Relaxed structures from a DFT study of GaEt3 adsorbed on bare Ni(111)

They can include metastable forms and reference structures, such as a clean host or a free molecule. Learned potentials proposed many of the starting structures, and made any amorphous part.

A slab (C6GaH15Ni64, net moment 39.7 μB), relaxed in vdW-DF2 with the first 32 atoms held:
86
Lattice="10.2343 0 0 -5.1172 8.8632 0 0 0 28.1934" pbc="T T F"
Ni 0 1.478 5.221
Ni 2.558 1.478 5.221
Ni 5.118 1.478 5.221
Ni 7.676 1.478 5.221
Ni -1.279 3.693 5.221
Ni 1.279 3.693 5.221
Ni 3.837 3.693 5.221
Ni 6.397 3.693 5.221
Ni -2.558 5.909 5.221
Ni 0 5.909 5.221
Ni 2.558 5.909 5.221
Ni 5.118 5.909 5.221
Ni -3.837 8.125 5.221
Ni -1.279 8.125 5.221
Ni 1.279 8.125 5.221
Ni 3.837 8.125 5.221
Ni 1.279 0.738 7.31
Ni 3.837 0.738 7.31
Ni 6.397 0.738 7.31
Ni 8.955 0.738 7.31
Ni 0 2.954 7.31
Ni 2.558 2.954 7.31
Ni 5.118 2.954 7.31
Ni 7.676 2.954 7.31
Ni -1.279 5.17 7.31
Ni 1.279 5.17 7.31
Ni 3.837 5.17 7.31
Ni 6.397 5.17 7.31
Ni -2.558 7.386 7.31
Ni 0 7.386 7.31
Ni 2.558 7.386 7.31
Ni 5.118 7.386 7.31
Ni 2.559 0 9.393
Ni 5.117 0 9.392
Ni 7.677 -0.001 9.392
Ni -1.279 2.215 9.392
Ni 1.279 2.215 9.393
Ni 3.837 2.216 9.395
Ni 6.396 2.215 9.392
Ni -2.559 4.432 9.392
Ni 0 4.433 9.393
Ni 2.558 4.431 9.392
Ni 5.116 4.431 9.392
Ni -3.837 6.648 9.392
Ni -1.278 6.647 9.395
Ni 1.279 6.647 9.392
Ni 3.838 6.647 9.391
Ni -5.118 8.862 9.394
Ni -0.003 1.478 11.461
Ni 2.556 1.477 11.463
Ni 5.115 1.48 11.461
Ni 7.674 1.481 11.459
Ni -1.284 3.694 11.459
Ni 1.276 3.693 11.458
Ni 3.833 3.694 11.465
Ni 6.396 3.693 11.458
Ni -2.56 5.91 11.461
Ni -0.001 5.913 11.465
Ni 2.557 5.911 11.458
Ni 5.117 5.911 11.456
Ni -3.838 8.126 11.463
Ni -1.282 8.128 11.463
Ni 1.276 8.128 11.457
Ni 3.838 8.124 11.465
H 3.811 3.784 14.246
H 0.149 5.998 14.239
H 3.9 8.058 14.237
H 6.58 0.013 14.293
H 0.688 3.483 14.266
H 5.722 5.508 14.27
Ga 2.618 5.95 15.021
C 0.286 4.009 15.14
C 3.99 4.444 15.106
C 5.465 4.899 15.145
C 0.629 5.514 15.101
C 3.248 7.887 15.106
C 7.246 0.086 15.161
H 7.647 1.107 15.174
H -0.797 3.833 15.151
H 6.158 4.049 15.159
H 0.707 3.524 16.025
H 3.749 3.842 15.992
H 5.674 5.508 16.03
H 0.225 6.025 15.984
H 3.904 7.972 15.982
H 1.506 8.829 16.052

A slab (C6GaH15Ni64, net moment 37.4 μB), relaxed in rev-vdW-DF2 with the first 32 atoms held:
86
Lattice="9.8913 0 0 -4.9457 8.5661 0 0 0 27.2484" pbc="T T F"
Ni 0 1.428 5.046
Ni 2.472 1.428 5.046
Ni 4.946 1.428 5.046
Ni 7.419 1.428 5.046
Ni -1.236 3.57 5.046
Ni 1.236 3.57 5.046
Ni 3.709 3.57 5.046
Ni 6.182 3.57 5.046
Ni -2.473 5.711 5.046
Ni 0 5.711 5.046
Ni 2.473 5.711 5.046
Ni 4.946 5.711 5.046
Ni -3.709 7.853 5.046
Ni -1.236 7.853 5.046
Ni 1.236 7.853 5.046
Ni 3.709 7.853 5.046
Ni 1.236 0.714 7.065
Ni 3.709 0.714 7.065
Ni 6.182 0.714 7.065
Ni 8.655 0.714 7.065
Ni 0 2.855 7.065
Ni 2.472 2.855 7.065
Ni 4.946 2.855 7.065
Ni 7.419 2.855 7.065
Ni -1.236 4.997 7.065
Ni 1.236 4.997 7.065
Ni 3.709 4.997 7.065
Ni 6.182 4.997 7.065
Ni -2.473 7.138 7.065
Ni 0 7.138 7.065
Ni 2.473 7.138 7.065
Ni 4.946 7.138 7.065
Ni 7.435 0.011 9.115
Ni -1.236 2.14 9.082
Ni 1.243 2.144 9.058
Ni 3.716 2.139 9.057
Ni 6.186 2.138 9.088
Ni -0.003 4.272 9.103
Ni 2.477 4.28 9.063
Ni 4.968 4.284 9.112
Ni 7.422 4.272 9.085
Ni -1.225 6.424 9.068
Ni 1.244 6.429 9.068
Ni 3.716 6.422 9.081
Ni 6.182 6.419 9.079
Ni -2.48 8.546 9.085
Ni -4.939 8.559 9.077
Ni 0.002 8.565 9.067
Ni 0.035 1.437 11.038
Ni 2.447 1.401 11.044
Ni -2.432 5.727 11.034
Ni 2.447 5.698 11.047
Ni 4.937 1.396 11.083
Ni -1.194 3.566 11.133
Ni 1.26 3.564 11.088
Ni 3.702 3.59 11.065
Ni 6.175 3.552 11.139
Ni 0.015 5.72 11.075
Ni 4.97 5.693 11.123
Ni -3.725 7.833 11.146
Ni -1.23 7.843 11.078
Ni 1.234 7.853 11.066
Ni 3.707 7.875 11.119
Ni 7.426 1.458 11.153
C 7.492 2.821 12.732
C 4.979 7.147 12.718
Ga 3.606 2.134 12.926
H -1.521 3.525 12.929
H 4.829 6.039 12.932
H 3.937 7.56 12.924
H 6.603 3.487 12.963
H 1.034 0.206 13.806
H 6.732 1.038 13.787
H 8.502 1.212 13.827
H -2.999 7.249 13.796
C 7.554 1.767 13.857
C -4.01 7.678 13.851
H 7.486 2.265 14.843
H 5.449 7.413 14.834
C 3.437 2.268 14.9
H 1.271 2.597 14.916
H 2.218 4.09 14.878
H 3.405 1.241 15.297
H 4.359 2.739 15.279
C 2.192 3.07 15.291
H 2.098 3.155 16.386

A slab (C6GaH15Ni64, net moment 37.7 μB), relaxed in vdW-DF2 with the first 32 atoms held:
86
Lattice="10.2343 0 0 -5.1172 8.8632 0 0 0 28.1934" pbc="T T F"
Ni 0 1.478 5.221
Ni 2.558 1.478 5.221
Ni 5.118 1.478 5.221
Ni 7.676 1.478 5.221
Ni -1.279 3.693 5.221
Ni 1.279 3.693 5.221
Ni 3.837 3.693 5.221
Ni 6.397 3.693 5.221
Ni -2.558 5.909 5.221
Ni 0 5.909 5.221
Ni 2.558 5.909 5.221
Ni 5.118 5.909 5.221
Ni -3.837 8.125 5.221
Ni -1.279 8.125 5.221
Ni 1.279 8.125 5.221
Ni 3.837 8.125 5.221
Ni 1.279 0.738 7.31
Ni 3.837 0.738 7.31
Ni 6.397 0.738 7.31
Ni 8.955 0.738 7.31
Ni 0 2.954 7.31
Ni 2.558 2.954 7.31
Ni 5.118 2.954 7.31
Ni 7.676 2.954 7.31
Ni -1.279 5.17 7.31
Ni 1.279 5.17 7.31
Ni 3.837 5.17 7.31
Ni 6.397 5.17 7.31
Ni -2.558 7.386 7.31
Ni 0 7.386 7.31
Ni 2.558 7.386 7.31
Ni 5.118 7.386 7.31
Ni 5.109 0.003 9.382
Ni 7.678 0.022 9.41
Ni 1.284 2.209 9.393
Ni 3.841 2.206 9.382
Ni 6.417 2.202 9.418
Ni 8.945 2.199 9.417
Ni 0 4.422 9.392
Ni 2.555 4.428 9.371
Ni 5.128 4.425 9.375
Ni 7.673 4.428 9.388
Ni 3.838 6.65 9.376
Ni -3.835 6.666 9.41
Ni -1.279 6.652 9.388
Ni 1.28 6.652 9.385
Ni -5.098 8.856 9.408
Ni -2.577 8.856 9.431
Ni 0.016 1.478 11.444
Ni -1.277 3.695 11.446
Ni 3.832 3.747 11.429
Ni -2.55 5.905 11.445
Ni 2.547 5.912 11.445
Ni 5.117 5.904 11.426
Ni 1.272 8.119 11.439
Ni 3.827 8.123 11.422
Ni 2.553 1.476 11.503
Ni 5.145 1.459 11.471
Ni 1.276 3.705 11.46
Ni 6.401 3.694 11.451
Ni 0.001 5.906 11.461
Ni -1.286 8.111 11.457
Ni 7.695 1.464 11.799
Ni -3.859 8.101 11.795
Ga 3.957 2.375 13.375
C 7.885 1.524 13.799
C -4.192 7.804 13.759
H 6.074 6.722 13.913
H 5.018 8.139 13.941
H 8.958 1.62 13.986
H 7.411 2.471 14.073
H 2.65 8.261 14.336
H 6.218 0.231 14.415
H -2.176 8.232 14.513
C 7.291 0.348 14.587
H 1.824 0.74 14.608
C -3.214 8.518 14.699
C 4.037 2.655 15.387
H 2.955 4.564 15.388
H 5.026 3.08 15.582
H 7.437 0.515 15.665
H 1.923 3.165 15.682
H -3.447 8.259 15.742
H 3.991 1.673 15.86
C 2.912 3.587 15.879
H 2.989 3.755 16.958
